* Nb₃TiC₂Ge₂ in No. 156, Cᵢ (q = 0) center, supercell of 32 atoms: HSE06 D(E) averaged from about 0.4 eV below to about 0.4 eV above EF 0.340 states/eV per atom
* Ba₂LaZrO₆ in No. 12: MS1 D(E) averaged from about 0.4 eV below to about 0.4 eV above EF 0.927 states/eV per atom
* Y₂RuNi in No. 225: mBEEF D(E) averaged from about 0.4 eV below to about 0.4 eV above EF 0.534 states/eV per atom
* ZrTa3Ir4Si4 in Pm, neutral Ta vacancy (next to 6 Ir, 5 Si, 2 Ta and 2 Zr), 24-atom cell: LDA D(E) averaged from about 0.4 eV below to about 0.4 eV above EF 0.522 states/eV per atom
* CaNi₃Si₂ in No. 191, Ge_Si center, sublattice concentration 1/12: r2SCAN+rVV10 D(E) averaged from about 0.4 eV below to about 0.4 eV above EF 0.535 states/eV per atom
* Mn₃Pd₁₂Sb in No. 123, Mn_Pd (q = 0) center (site 5 of 5), supercell of 32 atoms: r2SCAN+rVV10 D(E) averaged from about 0.4 eV below to about 0.4 eV above EF 0.599 states/eV per atom, DOS spin polarization near EF -13.01 %, net spin magnetic moment per cell 34.09 μ_B, largest local magnetic moment (spin contribution) 4.288 μ_B
* IrSn in P-3m1: HSE06 D(E) averaged from about 0.4 eV below to about 0.4 eV above EF 0.305 states/eV per atom
* Sc₃RhGa₂ in No. 123: r2SCAN+SOC D(E) averaged from about 0.4 eV below to about 0.4 eV above EF 0.454 states/eV per atom